r²SCAN run on BN (space group F-43m), (V_N + C_N) complex, charge +2, atom: B with 1 C at 1.48 Å and 2 N at 1.49 Å, 1.5 Å from the defect finished: ground-state partial charge on boron from Bader analysis = 2.04 e, defect-induced change in the Bader charge on boron = -0.15 e